Computed values

BaMgAg2V2O8 (P-3), -1.6% uniaxial strain along [0001] by hybrid DFT (HSE06) => volume 14 Å3/atom